Q: What does r2SCAN give for triclinic Mg3NbO5 in P1, no. 1 (spin polarization neglected)?
A: The theoretical electronic band gap is 1.1 eV.

Task: estimate the r2SCAN result for a (10-11)-oriented surface of hexagonal La2NiGa3 in P6/mmm, no. 191 (spin polarization neglected) (remark: perhaps lowered by a distortion).
Answer: specific surface energy 1.1 J/m²